DFT results

Within DD-RSH-CAM, a S vacancy in Cu2CdSiSe2S2 (space group C2) is found to have a (0/+2) level relative to the valence band maximum of 0.62 eV, a (0/+2) level's depth below the conduction band minimum of 1.79 eV, a (−1/0) level relative to the valence band maximum of 2.27 eV and a (−1/0) level's depth below the conduction band minimum of 0.14 eV.
The (010) surface of InGa2Cl7 (space group Pna21) (ending in Cl over half a plane of Cl and Cl) was studied in r2SCAN+rVV10, where its half the trace of the surface stress tensor (tensile positive) equals 0.0 N/m.
Interstitial H in CuAlCl4 (space group P-42c) was studied in r2SCAN with HSE06 band edges, where its 0–0 transition energy for electron capture starting from charge state 0 equals 2.28 eV, its Franck–Condon shift for electron capture at charge 0 equals 0.69 eV, its mean phonon energy of the q → q − 1 electron-capture transition with q = 0 equals 86 meV, its classical ΔE_b for nonradiative electron capture at charge 0 equals 0.92 eV, its free-to-bound emission peak (radiative electron capture, initial q = 0) equals 1.59 eV and its PL band width W(300 K) for electron capture by the 0 state equals 0.60 eV.
Within r2SCAN+rVV10, KNbOBr4 (space group C2) is found to have a calculated electronic band gap of a single layer of 2.02 eV and a calculated lowest single-layer direct bandgap of 2.11 eV.
C19H12CoN4O4 (space group Cc) was studied in r2SCAN+rVV10, where its centre-to-centre layer separation in the crystal equals 11.73 angstrom and its shortest interlayer contact distance d_min equals 2.03 angstrom.
Cu and Sc on each other's sites in Cu2Sc2O5 (space group Pna21) (charge: 0) was studied in DFT (r2SCAN), where its formation energy of a pair of neighbouring anti-site defects equals 1.27 eV.
The C interstitial in B-Ta2O5 (space group C2/c) was studied in r2SCAN with HSE06 band edges, where its N_unpaired (q = +4) equals 0.00, its N_unpaired (q = +2) equals 0.00, its N_unpaired (q = 0) equals 0.00, its N_unpaired (q = -1) equals 1 and its N_unpaired (q = -2) equals 0.00.
The (001) surface of MnMoTeO6 (space group P21212) (terminated by 2 O over Mo) was studied in r2SCAN+U+rVV10, where its surface formation energy equals 0.3 J/m².
He interstitial migration in Si (diamond-cubic, charge state 0) was studied in CCSD(T) embedded in RPA+, where its migration energy for three-dimensional diffusion equals 0.76 eV.
Be at the B position in huntite-type NdGa3(BO3)4 (at (0.44, 0, 0.5) on a 9e lattice site) was studied in r2SCAN with HSE06 band edges (remark: further charges may be stable), where its N_unpaired (q = 0) equals 1 and its N_unpaired (q = -1) equals 0.00.
Within r2SCAN with HSE06 band edges, Cl on O's site in Sr2Al2O5 (space group Ima2) (site 8c at 0.14 0.05 0.49) is found to have a PL band width W(300 K) for hole capture by the 0 state of 0.78 eV.
Within hybrid DFT (HSE06), the (110) surface of BaCu3InS4 (space group Ama2) (terminated by 3 S over CuS, from the bulk band edges) is found to have an electron affinity (EA) of 3.4 eV.